Crystal & Case & Functional & Remark & Result \\
\hline
CHCHCHCC adsorbed on Ir(100) & - & rev-vdW-DF2 & this method missed its lab check & formation energy referenced to gas-phase CH₄ and H₂ 4.05 eV \\
NH2 adsorbed on Al/Ni-terminated NiAl(110) precovered with 6.4 NH per nm² & 0.94 nm² cell & rev-vdW-DF2 & this method missed its lab check on clean surfaces & formation energy referenced to gas-phase NH₃ and H₂ -0.45 eV; shift in adsorption energy vs. the clean surface (positive if weaker) 0.00 eV \\
CH₂CCH_ads on rhodium (100) & - & RPBE//rev-vdW-DF2 & the same calculation in rev-vdW-DF2 missed its lab check & formation energy referenced to gas-phase CH₄ and H₂ 3.24 eV \\
COOH adsorbed on Ru(0001) precovered with 1.3 dmbd per nm² & 1.59 nm² cell, dmbd: 2,3-dimethylbutadiene & rev-vdW-DF2 & this method missed its lab check on clean surfaces & formation energy relative to H₂O(g), CH₄(g) and H₂(g) 0.79 eV \\